{"compound": "adsorbate-free Mo (110) facet", "system": "surface Mo atom (bonded to 10 Mo, and to Cl of the adsorbate; 0.1 Å above the adsorbate-free surface's top heavy atom; one of 2 alike) beside intact adsorbed Si(nPr)Cl3, surface coverage 0.89 nm⁻²", "method": "PBEsol ΔSCF on r2SCAN+rVV10 geometries", "remark": "its lab check passed, but had no case like this; at best metastable, as a reacted form is lower", "binding energy Eb of the molybdenum 3d5/2 level with respect to the Fermi energy after calibration to one experimental line [eV]": 227.73, "Mo 3d5/2 core-level shift with respect to the substrate line [eV]": -0.16}